DFT results

| formula | space group | system | theory | remark | result |
|---|---|---|---|---|---|
| CaSiN<sub>2</sub> (110) | I-42d | slab thickness = 9.2 Å | DFT-r2SCAN | - | γ<sub>surf</sub> 1.61 J/m² |
| InI<sub>2</sub> | - | (001)-oriented film, ~11 Å thick, outermost I replaced by Br | DFT-HSE06 | - | calculated band gap 2.66 eV |
| TiNb<sub>2</sub>V (110) | F-43m | slab thickness = 4.5 Å | BEEF-vdW | doubtful: it includes the strain energy of another functional's geometry | γ<sub>surf</sub> 2.07 J/m² |
| Y<sub>2</sub>MnZrS<sub>6</sub> | R3 | neutral Zr<sub>Y</sub> center (site 2 of 2), 30 atoms/cell | DFT-HSE06 | - | calculated largest spacing between adjacent energy levels near the Fermi level 1.260 eV; calculated energy of the lowest unoccupied state relative to the highest occupied state 0.904 eV; net spin magnetic moment per cell 14 μB; largest on-site spin moment 4.508 μB |
| Hf<sub>2</sub>Ni<sub>3</sub>Cu<sub>4</sub> (001) | C2/m | slab thickness = 12.0 Å | SG4 | doubtful: it includes the strain energy of another functional's geometry | γ<sub>surf</sub> 1.90 J/m² |
| Sc2InSe | P63/mmc | (11-20) surface, 3.6 Å film | DFT-PBEsol | - | work function φ 3.70 eV |
| Pt<sub>5</sub>NiGe<sub>4</sub> | Amm2 | neutral V<sub>Pt</sub> center (site 1 of 3), relative to the pure elements, supercell of 30 atoms | DFT-HSE06 | doubtful: it includes the strain energy of another functional's geometry | energy of formation 1.24 eV |
| SnGe<sub>8</sub>C (11-20) | R3m | slab thickness = 5.9 Å | DFT-PBEsol | - | work function φ 4.37 eV |